Q: What does one-shot HSE06 on r2SCAN+rVV10 orbitals and geometries give for an isolated slab of 10 cation layers cleaved from bulk rutile TiO<sub>2</sub> (P42/mnm) along the (001) plane (2×2 cell, with 8 H2O taken up on each face per 84 Å² cell) (remark: not checked against measurements; these methods wrongly put other TiO2 phases below rutile)?
A: The energy relative to the bulk rutile (P42/mnm) phase and free H2O at 0 K is -37.1 meV per cation.